{"compound": "Sn₂Si₅C₆Ge", "space_group": "Cm", "system": "Ga dopant on a Si site (Ga(Si)) (site 2 of 5), x_Ga = 10%", "method": "r2SCAN meta-GGA", "lattice constant a [Å]": 11.15, "lattice constant b [Å]": 3.232, "lattice constant c [Å]": 10.12, "mean distance from the doped site to its 3 nearest neighbours [Å]": 2.020, "change in volume per atom [%]": 1.183}
{"compound": "beryllia (BeO)", "space_group": "P6₃/m", "system": "(0001) facet, 6.9 Å thick layer", "method": "HSE06 hybrid DFT", "electron affinity [eV]": 1.15, "expt.": "BeO (P63mc): electron affinity 1.5 eV"}
{"compound": "Ta₂IrAl₃(10-10) slab", "space_group": "P6₃/mmc", "system": "13.3 Å thick layer", "method": "r2SCAN+D3(BJ)-ATM+SOC", "remark": "doubtful: it includes the strain energy of another functional's geometry", "surface energy [J/m²]": 2.28}
{"compound": "Fe₇Ga₃", "space_group": "C2/m", "method": "DFT (PBEsol)", "density of states within about 0.2 eV of the Fermi level [states/eV per atom]": 0.628, "spin polarisation near the Fermi level [%]": -39.09, "shear modulus (Hill average) [GPa]": 64.85, "Young's modulus (Hill average) [GPa]": 174.0, "largest spin moment on one atom [μB]": 2.323, "Poisson's ratio (Hill average)": 0.341}
{"compound": "Hf₂TaIr(110) slab", "space_group": "P4/mmm", "system": "9.2 Å thick layer", "method": "DFT-LDA", "density of states within about 0.2 eV of the Fermi level [states/eV per atom]": 0.845}
{"compound": "Mg2Hf2SbAs", "space_group": "Cmcm", "method": "PET-OMat-S (machine-learned potential)", "volume [Å³ per atom]": 21.9}
{"compound": "Ba₂AuS₃", "space_group": "C2/m", "system": "As dopant on an Au site (As(Au)), 1/5 substitution", "method": "WC", "remark": "doubtful: it includes the strain energy of another functional's geometry", "substitution energy [eV]": 0.20}
{"compound": "AgNCO", "space_group": "P2₁/m", "method": "HLE17", "calculated widest gap near the Fermi level [eV]": 4.006, "calculated gap between filled and empty levels [eV]": 4.006}